Calculated properties

diamond cubic Si in Fd-3m, Zn on Si's site next to interstitial F, charge +1, C1 symmetry | HSE06 at r2SCAN's lattice | bond length F-Si (at the defect, 64-site cell, one k-point) 1.638 Å